MACE-MPA-0 (machine-learned potential) run on InScN2 (space group #166), (10-10) surface plane, 5.6 Å slab finished: surface energy = 1.80 J/m2
PBE run on BaSi (space group #63), (100) surface plane, 9.9 Å slab (remark: doubtful: it includes the strain energy of another functional's geometry) finished: surface energy = 0.75 J/m2
PET-MAD-S 1.6 (machine-learned potential) run on HgCd2S2Se (space group #8), (010) surface plane, 4.1 Å slab finished: surface energy = 0.30 J/m2
PBEsol run on CrB-type CaSi (space group Cmcm), (001) surface, 3.9 Å film finished: surface energy = 0.96 J/m2
PBEsol run on fcc Cs, (110) surface plane, 10.7 Å slab finished: surface energy = 0.08 J/m2
PBE run on LiNa3I4 (space group #166), (10-10) surface plane, 6.5 Å slab finished: surface energy = 0.19 J/m2
PBEsol run on Ca2NI (space group #166), (11-20) surface plane, 5.6 Å slab finished: surface energy = 0.74 J/m2
PET-OMAD-S+D3(BJ) (machine-learned potential) run on Al2GaP3 (space group #44), (100) surface plane, 5.8 Å slab finished: surface energy = 1.30 J/m2
r2SCAN run on FeCo3 (space group Pm-3m), (111) surface, 6.0 Å film finished: surface energy = 2.47 J/m2
PBE+D3 run on Sn4Cu (space group #68), (110) surface plane, 5.6 Å slab (remark: doubtful: it includes the strain energy of another functional's geometry) finished: surface energy = 0.58 J/m2
PBE run on Ga2AsP (space group #8), (010) surface plane, 17.6 Å slab (remark: doubtful: it includes the strain energy of another functional's geometry) finished: surface energy = 0.56 J/m2
LDA run on 3R-InCuO2, (11-20) surface plane, 10.1 Å slab (remark: doubtful: it includes the strain energy of another functional's geometry) finished: surface energy = 1.10 J/m2
MACE-MPA-0 (machine-learned potential) run on T′-phase CuLa2O4, (100) surface plane, 7.9 Å slab finished: surface energy = 0.87 J/m2
r2SCAN run on Ti2SeS (space group #187), (11-20) surface plane, 8.2 Å slab finished: surface energy = 1.11 J/m2
MEAM (force field) run on Fe3Mn2 (space group #12), (100) surface plane, 3.5 Å slab finished: surface energy = 1.94 J/m2
PBEsol run on Si3C2Ge (space group #119), (100) surface plane, 4.9 Å slab finished: surface energy = 1.56 J/m2
PBEsol run on SnSiO4 (space group #4), (100) surface plane, 9.3 Å slab (remark: doubtful: it includes the strain energy of another functional's geometry) finished: surface energy = 0.32 J/m2
PBE run on Ta3Cu (space group Pm-3m), (111) surface, 4.6 Å film (remark: doubtful: it includes the strain energy of another functional's geometry) finished: surface energy = 2.29 J/m2
PBE run on NiIrSi2 (space group #26), (010) surface plane, 6.0 Å slab finished: surface energy = 2.63 J/m2
PET-OMAD-S+D3(BJ) (machine-learned potential) run on cubic RbBH4 (space group F-43m), (001) surface, 13.9 Å film finished: surface energy = 0.23 J/m2
PBE+D4 run on In2NAs (space group #156), (11-20) surface plane, 7.7 Å slab (remark: doubtful: it includes the strain energy of another functional's geometry) finished: surface energy = 0.43 J/m2
PBEsol run on rammelsbergite (NiAs2), (100) surface plane, 4.7 Å slab finished: surface energy = 1.58 J/m2
PBEsol run on MoN (space group #194), (10-10) surface plane, 12.3 Å slab finished: surface energy = 2.32 J/m2
PET-MAD-S 1.6 (machine-learned potential) run on TiNbSi4 (space group F222), (110) surface, 4.1 Å film finished: surface energy = 2.26 J/m2